{"compound": "InAlS2", "space_group": "I4/mcm, tetragonal", "method": "DFT (r2SCAN)", "volume per atom [Å³/atom]": 22.8}
{"compound": "Ti2Mo2AlC3", "space_group": "P63/mmc, hexagonal", "method": "DFT (r2SCAN)", "theoretical density [g/cm³]": 6.28, "cohesive energy per atom [eV atom⁻¹]": 6.53, "electronic DOS g(EF) [per eV per atom]": 0.34, "lab value": "density 6.15 g/cm³ (polycrystal, hot-pressed, 99% dense)"}
{"compound": "Nd3TmO6", "space_group": "P3m1, trigonal", "method": "hybrid DFT (HSE06)", "remark": "4f levels left out", "theoretical band-gap energy [eV]": 5.44}
{"compound": "LiCr2VO7", "space_group": "P1", "method": "r²SCAN+U", "E_f [eV atom⁻¹]": -2.19}